First-principles data

Calculations on a neutral W-on-Nb antisite (WNb) (site 2 of 5) in tetragonal ZnWNb14 [P4/mmm] (cell size N_atoms = 32) with HISS yield a mean density of states in a window of roughly ±0.4 eV centred on EF of 0.828 states/eV per atom.
With GGA-PBEsol, we obtain for a rhombohedral Zn3Ni2Pd2(100) slab [R-3m] (10.0 Å slab) a mean density of states in a window of roughly ±0.2 eV centred on EF of 0.573 states/eV per atom.
With DD-RSH-CAM, we obtain for tetragonal BiGaPt2ZrHf [I-4] a calculated bandgap of 1.02 eV.
With PET-OMat-S (machine-learned potential), we obtain for Rb2PdH2 [I4/mmm] an atomic volume of 24.5 Å³ per atom.